RPBE//rev-vdW-DF2 gives I-precovered Mo(321) (6.3 × 10¹⁴ I cm⁻²): H2* → 2 H* (supercell area of 1.11 nm²) (remark: getting through the layer probably has a higher barrier; the saddle is mainly another motion than the bond's breaking; it binds differently on the clean surface) a coverage-induced shift of the transition-state energy from its clean-surface value, both relative to the gas phase of 0.49 eV.